Computed values

Rb₂NaScAt₆ [Fm3̄m]
functional: r²SCAN+rVV10
splitting of the top two valence bands: 0.00 eV